Calculated properties

TiIr2 (space group Pnma) by PBEsol → bulk modulus 289 GPa
WPt2Co (space group Cmcm) by MS1 → density of states within about 0.2 eV of the Fermi level 0.791 states/eV per atom, spin polarisation near the Fermi level 8.34 %, largest spin moment on one atom 1.459 μB